DFT results

Task: estimate the MACE-MPA-0 (machine-learned potential) result for ordered TiIn0.5Al0.5 (#123).
Answer: elastic stiffness constant C44 98.76 GPa, polycrystalline Poisson's ratio ν (Hill average) 0.252, longitudinal acoustic velocity (polycrystalline average) 5.926 km/s, polycrystalline shear wave velocity 3.412 km/s and Debye temperature from elastic constants 434.2 K

Q: What does GGA-PBEsol give for Hf1 Nb1 Zr3 (#2)?
A: The calculated band gap is 0.00 eV.

Task: estimate the HSE result for the (10-11) surface of Pt3Ag2 (P-3m1) (9.4 Å film).
Answer: work function Φ 4.85 eV

Q: What does GGA-PBEsol give for chlorine on the oxygen site (Cl_{O}) in fluorite PuO2 (site fraction 1/16) (remark: doubtful)?
A: The density of states N(E) averaged over approximately EF ± 0.4 eV is 1.217 states/eV per atom and the near-EF spin polarization is 100 %.